Simulation summary

rev-vdW-DF2 predicts that HCOOH adsorbed on the Rh(111) surface with 1.3 preadsorbed acetylacetonate ligands per nm² (1.57 nm² cell, acac: acetylacetonate) has a net adsorbate charge (Bader partitioning of the electron density) of -0.03 e, a change in work function due to adsorption of -0.13 eV and a largest harmonic frequency of the adsorbed species of 2925 cm^-1.

DFT-HSE06 gives fluorine incorporated in place of oxygen in an amorphous In-Zn-O network (In-to-Zn ratio of 1 to 2) (remark: a learned potential made the glass; not checked against measurements; some of the neutral vacancies are shallow in r2SCAN, and may ionise in a larger cell) a standard deviation over sites of the Fermi level, counted upwards from the conduction band minimum, at which the ion takes two electrons and parts into a neutral O vacancy and a distant ion (charge +1) of 0.24 eV.

ωB97M-V/SMD//B3LYP-D4 gives the first intermediate in the aqueous cleavage of the Si-N bond of Si(OH)3-NHSi(NH2)3 (a cluster model of silicon nitride) by water (3 further explicit waters, in pure water, associative path; at this point: adduct) a Wiberg bond index of the Si–N bond to the leaving group of 0.70, an IAO atomic charge at the Si centre of 1.82 e and an IAO partial charge of the leaving nitrogen atom of -1.19 e.

RPBE//rev-vdW-DF2 predicts that the elementary step Si3H8* → SiH3SiH2SiH2* + H* on the Si termination of Mo3Si(110) at 8.9 nm⁻² Cl precoverage (A = 1.35 nm²) (remark: not checked against measurements; the surface itself rearranges; the layer rearranges into a higher form than its reference, and a lower one may exist; an adsorbed state may be short-lived) has a reaction energy with each species adsorbed separately of 1.24 eV.

r²SCAN with a full core hole predicts that an O atom (neighbours Ga at 1.97 Å (which has 5 O), Zn at 1.97 Å (4 O), Zn at 1.99 Å (4 O), Zn at 2.08 Å (5 O)) in amorphous gallium-zinc oxide (1:2 Ga:Zn) (defect-free quenched configuration #3, spectral broadening 1 eV, measured ZnO peak used as the energy calibration standard) (remark: such values missed their lab check; a learned potential made the glass) has a X-ray absorption onset E_onset at the O K edge (0.25 Mb criterion) of 532.38 eV, a center of gravity of the O K-edge absorption from 528 to 548 eV of 538.64 eV, an O K-edge XAS peak position (1st of 2 peaks) of 535.1 eV and a position of the 2nd of 2 oxygen K-edge absorption peaks of 544.5 eV.

HISS gives the fluorine–vacancy complex (F_O–Vac_Ga) in monoclinic gallium sesquioxide (Ga site with 4 O neighbours at a mean 1.84 Å and O site with 3 Ga neighbours at a mean 1.91 Å, magnetic moment 2 μ_B at q = 0 and 1 μ_B at q = -1) (remark: such values missed their lab check) an emission bandwidth at 0 K for electron capture by a center of charge 0 of 0.65 eV.

r²SCAN+rVV10 on rev-vdW-DF2 geometries predicts that an ordered monolayer of the carboxylic acid C7H6O2 (R-COOH → RCOO* + ½ H2, R = phenyl) on pristine (110) facet of Nb (5.21 molecules per square nanometre, with 2 in the computational cell) (remark: this kind of calculation missed its lab check; such changes were mostly too negative; a carboxylate has bent over, and binds through its carbon too) has a ΔΦ of -1.16 eV.

r²SCAN with semicore states predicts that a Zn atom (bonded to 4 O at 1.87 to 2.01 Å) in a-InGaZnO (In:Ga:Zn = 2:1:3) (undefected host, quenched structure no. 7) (remark: such values missed their lab check; a learned potential made the glass; the sign means little, as η is near 1) has a QCC C_Q for Zn-67 of 16.1 MHz.

rev-vdW-DF2 gives MoCp2Cl2 adsorbed on Mo(110) precovered with 1.7 (Cp) per nm² (A = 1.75 nm²) (remark: an adsorbed state may be short-lived) a d_min(C–Mo), adsorbate C to surface Mo of 2.17 Å, a d_min(H–Mo), adsorbate H to surface Mo of 1.95 Å, a d_min(Cl–Mo), adsorbate Cl to surface Mo of 2.66 Å, a longest C–C bond in the adsorbed species of 1.50 Å, a d_max(Mo-C) within the adsorbate of 2.66 Å and an intra-adsorbate C–H bond length of 1.18 Å.

transition-state theory with Eckart tunneling on ωB97M-V//ωB97X-D3(BJ) gives the gas-phase abstraction Sc(MeCp)3 + OH → Sc(cyclo[C(CH2)CHCHCHCH])(MeCp)2 + H2O (remark: not checked against measurements; in ωB97M-V at 300 °C it's limited by collisions, so only an upper bound; overstated, as the saddle lies below the reactants) a log10 of the per-collision reaction probability at 100 °C in the high-pressure limit of 0.0, a log10 of the per-collision reaction probability at 200 °C in the high-pressure limit of 0.0, a log10 of the per-collision reaction probability at 300 °C in the high-pressure limit of 0.0 and a log10 of the per-collision reaction probability at 400 °C in the high-pressure limit of 0.0.

DFT-r2SCAN predicts that Ru on In's site in bixbyite In2O3 (space group Ia-3) (on the In site with 6 O neighbours at a mean 2.18 Å, net spin 2 μB at charge +1 and 1 μB at charge 0) (remark: one charge would lose its carrier to a band) has a mass-weighted lattice relaxation ΔQ between the +1 and 0 charge states of 1.25 amu^½ Å and a ΔR_max between charge states +1 and 0 of 0.10 Å.

DFT-r2SCAN gives a Ga atom (with a share of the trapped electrons; neighbours O at 1.84, 1.86 and 1.92 Å; nearest metal Ga at 2.42 Å; 2.21 Å from the defect) at an O vacancy (charge 0; the missing O was bonded to 3 Ga; nearest metals Ga at 1.7 Å, Ga at 2.2 Å, Ga at 2.2 Å, Ga at 3.4 Å and Ga at 3.5 Å) in amorphous indium-gallium oxide (1:5 In:Ga) (remark: such values missed their lab check; a learned potential made the glass; includes a lasting rearrangement of the glass) a ⁷¹Ga NMR quadrupolar coupling parameter C_Q of -26.7 MHz and an EFG asymmetry parameter η of 0.43.

optB88-vdW//rev-vdW-DF2 predicts that cyclo[CH2CHCHCH2CHCHCHCH] adsorbed on Al/Cu-terminated θ-CuAl2(101) (remark: the same calculation in rev-vdW-DF2 missed its lab check on binding energies; the surface itself rearranges) has a Gibbs free energy change on adsorption (harmonic) at 200 °C and 10 Pa of 0.37 eV, a Gibbs free energy change on adsorption (harmonic) at 300 °C and 10 Pa of 0.66 eV and a Gibbs free energy change on adsorption (harmonic) at 400 °C and 10 Pa of 0.96 eV.

PBE0-D3(BJ)/SMD//B3LYP-D4 gives the splitting of Zr(OH)F2-OZr(OH)3 (ZrO2 model cluster) at the Zr–O bond by H2O2 (its O–O bond remaining unbroken) under aqueous conditions (3 extra explicit H2O, [etchant] = 1 M, incoming ligand coordinates to the metal first) (remark: this method missed its lab check; includes the metal's uptake of water; the metal may hold too few waters; forms with a further bridge, which can be much lower, were left out) a complexation free energy at 25 °C (reactant complex minus separated reactants) of -63.7 kJ/mol, a Gibbs free energy of the first transition state (Zr-O bond formation) relative to the separated reactants at 25 °C of -41.8 kJ/mol, a Gibbs free energy of the first intermediate (bond intact, new non-water ligand on the metal) relative to the separated reactants at 25 °C of -65.0 kJ/mol, a Gibbs energy of the 2nd intermediate with respect to the infinitely separated reactants at 25 °C (bond retained, new group other than water coordinated to the metal) of -81.9 kJ/mol, a ΔG‡ of TS3 (step with 2 H transfers) with respect to the separated reactants at 25 °C of -42.6 kJ/mol and a free-energy change from the separated reactants to the third intermediate at 25 °C (scissile bond intact, incoming non-water group coordinated to the metal) of -96.9 kJ/mol.

LAK with a full core hole on r²SCAN geometries gives a hydroxyl's O at interstitial H (charge +1) in a-InGaZnO (In:Ga:Zn = 2:3:1) (remark: such values missed their lab check; a learned potential made the glass; some sites aren't minima in HSE06; some sites include a lasting rearrangement of the glass) a mean O K-edge center-of-mass shift with respect to the defect-free structure at the same site, 6 sites bonded to 3 In of 0.94 eV, a change in centroid energy of an atom's O K-edge absorption on introducing the defect, averaged over the 9 sites with a first coordination shell of 1 In and 1 Ga of 0.94 eV, a change in centroid energy of an atom's O K-edge absorption on introducing the defect, averaged over the 3 sites with a first coordination shell of 1 In and 2 Ga of 1.22 eV and a per-atom defect-induced shift of the O K-edge centroid, averaged over the 4 O sites coordinated by 1 In, 1 Ga and 1 Zn of 0.83 eV.

r²SCAN+rVV10 predicts that a 2-atom Rh cluster on Si(111), with one CH3 on each top Si atom (remark: this method missed its lab check; reactions weren't searched for, so a lower one may exist) has an energy of the surface-bond-breaking configuration relative to the lowest-energy intact configuration of 1.69 eV.

binary-encounter-Bethe (BEB) theory on G0W0 levels//ωB97X-D3(BJ) gives gaseous NiCl2(tmeda) (name: dichloro(tetramethylethylenediamine)nickel) (remark: not checked against measurements) a total electron ionization cross section at 70 eV of 31.5 Å², a total electron ionization cross section at 100 eV of 31.1 Å², a total electron ionization cross section at 200 eV of 25.5 Å², a total electron ionization cross section at 500 eV of 15.4 Å² and a total electron ionization cross section at 1000 eV of 9.51 Å².

r²SCAN+rVV10 gives NH2 adsorbed on GaN(10-10), with one NH2 on each top Ga and one H on each top N (adsorbed as the whole molecule, 1.01 per square nanometre) (remark: not checked against measurements) an adsorption energy (negative if bound) of -0.43 eV.

DFT-r2SCAN predicts that the nickel–vacancy complex (Ni_Ta–Vac_Ta) in theta-tantalum(III) nitride (space group P-6m2) (in the lowest-energy configuration along its migration path) (remark: a rival form or path lies close; not checked against measurements) has a V_rel of -4.1 Å3.

TASK on r²SCAN geometries gives Mn-substituted 4H-SiC (P63mc, 6.25% of C atoms replaced, dopant density 3.0×10²¹ cm⁻³) (periodic array of neutral dopants, hexagonal site beside 4 Si, at the undoped r2SCAN lattice, site symmetry m, no SOC) (remark: not checked against measurements; another form is close in energy, and other methods may prefer it) a computed mean energy of the majority-spin Mn d level in the gap relative to the VBM of 0.61 eV, a computed lower edge of the majority-spin in-gap Mn d band relative to the VBM of -1.06 eV, a computed upper band edge of the in-gap Mn d level (majority spin) above the VB edge of 1.51 eV, an occupation of the Mn d level in the gap, majority spin of 100 % and a Mn weight of the majority-spin Mn d level in the band gap of 70 %.

harmonic transition-state theory on rev-vdW-DF2 predicts that the reaction Ir(acac)(CO)2* → Ir(CH3C(O)CC(CH3)O)(CO)2* + H* on Ir(211) precovered with 4.4 Al per nm² (1.82 nm² cell, acac: acetylacetonate) (remark: this method missed its lab check on clean surfaces' barriers; an adsorbed state may be short-lived; only an estimate, as no saddle converged; may be too fast, as any rise to the separated fragments isn't counted) has a log10(k1/s⁻¹), forward step, T = 200 °C of 10.6, a log10(k1/s⁻¹), forward step, T = 300 °C of 10.5 and a log10(k1/s⁻¹), forward step, T = 400 °C of 10.4.

rev-vdW-DF2 predicts that CH3 on Co/Si-terminated CoSi(100) in the presence of preadsorbed nitrogen (6.8 × 10¹⁴ atoms/cm²) (A = 1.17 nm²) (remark: the surface itself rearranges; the layer rearranges into a higher form than its reference, and a lower one may exist; the layer has a lower arrangement that the search missed; may include a further rebuilding of the surface) has a d_min(C–Si), adsorbate C to surface Si of 1.86 Å and an intra-adsorbate C–H bond length of 1.10 Å.

r²SCAN on r²SCAN+rVV10 geometries predicts that a surface O atom (bonded to 2 Ti, and to Mo of the adsorbate; 0.9 Å below the adsorbate-free surface's top heavy atom) beside intact adsorbed MoO2Cl2 on hydroxylated (001) face of anatase-phase TiO2 bearing 4.7 terminal OH groups per square nanometer (coverage 0.78 × 10¹⁴ cm⁻²) (remark: the real surface's full reconstruction is left out) has an atoms-in-molecules (AIM) charge on O in the ground state of -1.15 e and an O Bader charge (core-hole state, incl. hole charge) of -0.75 e.

PBEsol on r²SCAN geometries gives an antimony-for-nitrogen substitution (Sb_N) in Ta4N3 (space group I4/mmm) (ordered-vacancy NaCl-type structure, most stable of the symmetry-inequivalent sites) (remark: not checked against measurements) a solution energy of Sb relative to bulk Sb and N2 of 10.05 eV.